crystal, symmetry, system, theory, theoretical largest spacing between adjacent energy levels near the Fermi level [eV], theoretical E_gap (HOMO-LUMO) [eV]
Li2BiSbTe4, P2/m, "point defect Si_Sb, 1 in 4", rev-vdW-DF2, 0.732, 0.000
Ga2AlAsSb2, Pm, "point defect Si_Ga (site 3 of 4), 1 in 8", HSE06, 0.378, 0.000
Zn6STe5, Pm, "point defect Al_Zn (site 5 of 6), 1 in 12", LDA, 0.878, 0.000
YSc2InN4, Cmmm, "point defect Ge_In, 1 in 6", r2SCAN+D3(BJ), 1.147, 0.000